[PBEsol] Cs₂GeCl₂Br₂ in I4/mmm: lowest Γ-point phonon frequency excluding acoustic modes (imaginary reported as negative) = -110.9 cm^-1
[HSE06] Ir₃Zn in Cmmm: enthalpy of formation = -0.08 eV per atom
[rVV10] TiPtS2Se2 in P3m1, -2% uniaxial strain along [1-100]: mean density of states in a window of roughly ±0.2 eV centred on E_F = 0.206 states/eV per atom, elastic strain energy = 2.857 meV atom⁻¹, uniaxial tensile stress (negative in compression) = -2.124 GPa
[SevenNet-0 (machine-learned potential)] Ca₂Nb₂O₇ in Cmc2₁, constrained to the Sr₂Nb₂O₇ lattice: lowest Γ-point phonon frequency excluding acoustic modes (imaginary reported as negative) = -30.78 cm^-1
[PET-OMat-S+D3(BJ) (machine-learned potential)] SOF₂ in P1: lowest Γ-point phonon frequency excluding acoustic modes (imaginary reported as negative) = 56.08 cm^-1
[PBEsol] PbSnSeS in Pmm2, +3% equibiaxial strain in (100), other strain components zero: lowest Γ-point phonon frequency excluding acoustic modes (imaginary reported as negative) = -107.7 cm^-1
[HSE06] SrIn₄ in I4/mmm: mean density of states in a window of roughly ±0.2 eV centred on E_F = 0.211 states/eV per atom
[LDA] NbRu₅ in Cmmm: mean density of states in a window of roughly ±0.4 eV centred on E_F = 1.050 states/eV per atom
[r2SCAN] Sr2Ag in Pnnm, at 4 GPa: length of lattice vector a = 7.088 Å, lattice parameter b = 7.495 Å, cell length c = 4.181 Å, ρ = 4.233 g cm⁻³, mean nearest-neighbor separation = 3.055 Å, minimum first-shell coordination distance d_min of Ag = 3.055 Å
[r2SCAN] PbTiF₆ in Fm-3m, uniaxial strain ε = +3% along [001]: mean atomic volume = 20.7 A^3/atom
[HSE06] InAlGa₂S₆ in Cm: calculated smallest direct gap = 2.279 eV
[HISS] Rb₂GaH₅ in I4mm: mean atomic volume = 18.2 A^3/atom